First-principles data

| Crystal | Symmetry | Case | Method | Smallest-magnitude principal value of the ¹³C hyperfine tensor [MHz] | ¹³C hyperfine tensor eigenvalue with the second-largest absolute value [MHz] | Largest-magnitude principal value of the ¹³C hyperfine tensor [MHz] | Core spin-polarisation contribution to the ¹³C Fermi contact term [MHz] |
|---|---|---|---|---|---|---|---|
| 4H-SiC | P63mc | Mg on Si's site next to Mg on Si's site, 4H polytype, charge +1, spin 5/2, on the hexagonal site of Si and the quasi-cubic site of Si, about Cs symmetry, nucleus: C with 3 Si at 1.84 to 1.86 Å and 1 Mg at 2.11 Å, 3.46 Å from the atom with the most spin, mean of 2 alike | HSE06 hybrid DFT | -0.65 | -1.12 | 25.2 | -10.4 |
| diamond (carbon) | - | Be-vacancy complex, charge -1, spin 1/2, about Cs symmetry, nucleus: C with 4 C at 1.51 to 1.55 Å, 1.51 Å from the atom with the most spin | HSE06 hybrid DFT | -15.9 | -18.7 | -19.5 | 2.13 |